Computed values

When the reaction O-Mn(EtCp)* + HCOOH → O-Mn(O2CH)* + EtCpH (co-reactant's ligand exchange; following O-H* + Mn(EtCp)2 → O-Mn(EtCp)* + EtCpH; the grafted Mn is bonded to one O and one OH of the surface) on α-cristobalite SiO$_{2}$(101) with 4.9 Q3 silanols (single Si-OH) per nm² (1.63 nm² surface cell) is calculated with r²SCAN+rVV10 (remark: this method missed its lab check on barriers), the activation barrier (from the adsorbed state) is 0.42 eV, the transition-state energy (relative to the separated reactants) is -0.63 eV, the reverse barrier (from the adsorbed products) is 0.72 eV and the overall barrier (largest rise from any state to a later one, desorption included) is 0.93 eV.
We ran DFT-r2SCAN on NV (space group Fm$\bar{3}$m) (under uniaxial tension along [100], all other stress components relaxed) (remark: in r2SCAN the structure is unstable, or nearly so, even before it's strained; run without spin, though a magnetic state lies lower at the highest stress) and found that its true tensile stress (at 1% tensile strain) is 5.44 GPa, its true tensile stress (at 2.5% tensile strain) is 12.5 GPa, its true tensile stress (at 5% tensile strain) is 21.5 GPa, its true tensile stress (at 7.5% tensile strain) is 27.4 GPa, its true tensile stress (at 10% tensile strain) is 30.9 GPa and its true tensile stress (at 12.5% tensile strain) is 32.7 GPa.